First-principles data

GGA-PBEsol run on Al4 Pd1 Pt2 (space group C2/m, monoclinic) finished: density ρ = 9.306 g/cm^3, average nearest-neighbor distance = 2.523 angstrom, unit cell dimension a = 13.29 angstrom, b = 2.892 angstrom, c lattice constant = 6.372 angstrom, β (conventional cell) = 118.3 deg
HSE06+BSE run on Mo1 Se2 (space group P-6m2, hexagonal), at 0.5 gigapascals finished: median optical transition energy = 3.702 eV